Computed values

interstitial H near the interface of pseudomorphic Al0.25Ga0.75As on GaAs(001), 0.1 Å into the GaAs from interface 1, bonded to 1 As + 1 Ga at charge +1, bonded to 1 Ga at charge -1 by DFT-HSE06 (remark: one site in one model) → net spin moment (charge state 0) 1 μB, length of the H atom's shortest bond, to Ga (charge state 0) 1.674 Å, intrinsic atomic orbital (IAO) charge of the H atom (charge state 0) -0.07 e, largest Hirshfeld spin of one atom, on As (charge state 0) 0.33 μB
Mo (space group Im-3m, no. 229), Mg_Mo + O_i defect complex, 108-site supercell by PBEsol on rescaled r2SCAN geometries (remark: not checked against measurements; the interaction reaches far, so further shells and periodic images may matter) → binding energy (of the most stable configuration found, positive if they attract) 1.186 eV